At the r2SCAN+rVV10 level, a single B adatom on Mo(211) (remark: the slab's magnetism may be an artefact) shows a shortest distance to an Mo atom at the transition state of the lowest-barrier hop of 2.14 Å, an adatom z coordinate at the saddle point of the easiest hop, with the clean surface's topmost atom at z = 0 of 0.84 Å, a net Bader charge at the saddle point of the lowest-energy hopping path of -0.70 e and a magnitude of the Hirshfeld atomic spin population N↑ − N↓ of the adatom at the easiest hop's saddle point of 0.00 μB.